Q: What does r²SCAN+rVV10 give for ordered SiTe0.5S0.5 [Cc, no. 9]?
A: The incompressibility is 27 GPa.